{"formula": "CoPtS4", "sg": "P2/m", "xc": "r2SCAN+rVV10", "mean Bader basin volume (Co) [Å³]": 9.2, "mean Bader basin volume (Pt) [Å³]": 15.7, "mean Bader basin volume (S) [Å³]": 18.3}
{"formula": "monoclinic Sc2Fe17C2 (scandium iron carbide)", "sg": "C2/m", "xc": "r2SCAN meta-GGA", "resistivity times mean free path along worst axis [×10⁻¹⁶ Ω m²]": 32.1, "spin polarisation of current [%]": 71}
{"formula": "tetragonal CoNi2InC (cobalt nickel indium carbide)", "sg": "P4/mmm", "xc": "r2SCAN meta-GGA", "field gradient Vzz (Co) [×10²¹ V/m²]": 0.27, "field gradient's asymmetry (Co)": 0.00, "quadrupole coupling size (Co) [MHz]": 2.78, "highest NQR line (Co) [MHz]": 0.595, "field gradient Vzz (Ni) [×10²¹ V/m²]": -2.12, "field gradient's asymmetry (Ni)": 0.22}
{"formula": "trigonal HfCo3Al2 intermetallic", "sg": "P-3m1", "xc": "r2SCAN meta-GGA", "net moment [μB per atom]": 0.0}
{"formula": "Ca4CuZn3", "sg": "Pmm2", "xc": "r2SCAN meta-GGA", "colour CIELAB (L*)": 87, "colour CIELAB (a*)": -2, "colour CIELAB (b*)": 5, "colour CIELAB (C*)": 5}
{"formula": "orthorhombic HfTaNb6 intermetallic", "sg": "Amm2", "xc": "r2SCAN meta-GGA", "mean Bader charge (Hf) [e]": 0.77, "mean Bader charge (Ta) [e]": -0.32, "mean Bader charge (Nb) [e]": -0.08}
{"formula": "orthorhombic Ba6Mg5Zn intermetallic", "sg": "Cmmm", "xc": "r2SCAN meta-GGA", "states at the Fermi level per eV per atom of its element (Ba 5d)": 1.06, "states at the Fermi level per eV per atom of its element (Zn 3d)": 0.004}
{"formula": "orthorhombic LaIrSb (lanthanum iridium antimonide)", "sg": "Pnma", "xc": "r2SCAN meta-GGA", "interband ε2 (3 eV)": 13, "interband ε2 (5 eV)": 12}
{"formula": "monoclinic AgAuF3 (silver gold fluoride)", "sg": "P2_1/c", "xc": "r2SCAN with spin–orbit coupling", "valence spin splitting [meV]": 0.00, "valence spin splitting coefficient α [eV Å]": 0.00, "conduction spin splitting [meV]": 0.00, "conduction spin splitting coefficient α [eV Å]": 0.00}
{"formula": "orthorhombic AgPdF5 (silver palladium fluoride)", "sg": "Immm", "xc": "r2SCAN meta-GGA", "Curie Weiss temperature [K]": 124}
{"formula": "LiCeTiO4", "sg": "P4/nmm", "xc": "r2SCAN+U", "mean electron mass [electron masses]": 1.00}
{"formula": "monoclinic SnP4O11", "sg": "P2_1/c", "xc": "r2SCAN meta-GGA", "electrons per atom (filled shells, Sn 5s)": 1.9, "band centre from the valence band top (filled shells, Sn 5s) [eV]": -2.70, "electrons per atom (filled shells, Sn 5p)": 0.8, "band centre from the valence band top (filled shells, Sn 5p) [eV]": -5.07, "electrons per atom (filled shells, P 3p)": 1.1, "band centre from the valence band top (filled shells, P 3p) [eV]": -6.90}
{"formula": "tetragonal Pd3Pt5 intermetallic", "sg": "P4/mmm", "xc": "r2SCAN with spin–orbit coupling", "magnetic anisotropy constant [MJ/m³]": 1.14, "magnetic anisotropy energy [meV per magnetic atom]": 0.11, "spin magnetisation [T]": 0.19}
{"formula": "tetragonal Ca2ZrRh4As3 (calcium zirconium rhodium arsenide)", "sg": "P-4m2", "xc": "r2SCAN meta-GGA", "states at the Fermi level [per eV per atom]": 0.42}
{"formula": "rhombohedral CeBiSe2F2", "sg": "R-3m", "xc": "r2SCAN shifted to the HSE06 gap", "refractive index at long wavelengths": 2.55, "electronic permittivity": 6.52, "refractive index at 589 nm": 2.72, "birefringence at long wavelengths": 0.076, "birefringence at 589 nm": 0.070, "onset of direct absorption at 1 per μm [eV]": 3.51}
{"formula": "orthorhombic ScCoCu intermetallic", "sg": "Imma", "xc": "r2SCAN meta-GGA", "remark": "metallic, and in good metals electrons carry most of the heat", "bulk over shear modulus": 2.45, "longitudinal sound speed [km/s]": 5.46, "transverse sound speed [km/s]": 2.81, "mean sound speed [km/s]": 3.15, "Debye temperature [K]": 387, "minimum lattice thermal conductivity [W/(m K)]": 1.1}